Computed values

Compound & Space group & System & Theory & Calculated band gap [eV] & measured \\
\hline
Li2BaSiSe4 & I-42m & - & DFT-r2SCAN & 2.39 & band gap 2.47 eV (tetragonal) \\
orthorhombic Pt$_{2}$Al & Pnma, orthorhombic & - & r²SCAN+rVV10 & 0.00 & - \\
orthorhombic Ge$_{3}$As$_{2}$S$_{3}$ & Pmn2$_{1}$, orthorhombic & start: r²SCAN & GW (G0W0 from r²SCAN) & 1.23 & - \\
TlF-I & - & - & DFT-HSE06 & 3.79 & - \\
SrMgH4 & Cmc21 & - & GW (G0W0 from r²SCAN) & 4.95 & - \\
KAl(CN2)2 & I4/mcm & - & DFT-HSE06 & 5.11 & - \\
tetragonal BaSrBi & I4/mmm, tetragonal & - & r²SCAN+rVV10 & 0.00 & - \\
tetragonal Cs$_{2}$RbCuS$_{2}$ & P4$_{2}$/mnm, tetragonal & - & r²SCAN+rVV10 & 1.73 & - \\
Hg2In4SeS7 & R3m & - & DFT-HSE06 & 1.20 & - \\
trigonal Tl$_{2}$MoO$_{4}$ & - & - & DFT-r2SCAN & 3.43 & - \\
Ag4I3Br & Pm-3m & - & an optimally tuned hybrid with spin-orbit coupling & 1.80 & - \\
orthorhombic Cs$_{2}$PdSe$_{2}$ & Cmc2$_{1}$, orthorhombic & - & DFT-HSE06 & 1.92 & - \\
PbSn2GeS4 & Pmc21 & - & DFT-HSE06 & 1.52 & - \\
triclinic NaTaSi$_{2}$O$_{7}$·3H$_{2}$O & P1, triclinic & - & DFT-r2SCAN & 4.88 & - \\
Pb(OH)2 & C2/c & - & DFT-HSE06 & 3.83 & - \\
Li4Au2InSn & I-42d & - & DFT-r2SCAN & 0.00 & - \\
orthorhombic Nb$_2$BiCsO$_7$ & Pmc2$_1$ & - & DFT-HSE06 & 4.03 & - \\
cubic Rb$_{3}$TlF$_{6}$ & Fm$\bar{3}$m, cubic & - & DFT-HSE06 & 5.60 & - \\
monoclinic (NO$_{2}$F)$_{2}$(ClF) & Pm, monoclinic & - & DFT-r2SCAN & 3.87 & - \\
rhombohedral YAuSe$_{2}$ & R$\bar{3}$m, rhombohedral & - & G0W0 with spin-orbit coupling & 2.58 & - \\
monoclinic Hf$_{2}$Nb(SH)S$_{5}$ & Cm, monoclinic & - & DFT-HSE06 & 0.56 & - \\
Ag2PdI4 & Cmce & - & DFT-HSE06 & 1.15 & - \\
tetragonal AlZr$_{2}$SiTe$_{2}$ & P$\bar{4}$m2, tetragonal & - & r²SCAN+rVV10 & 0.00 & - \\
CaCl2-type CaBr2 & Pnnm & - & DFT-HSE06 & 5.94 & - \\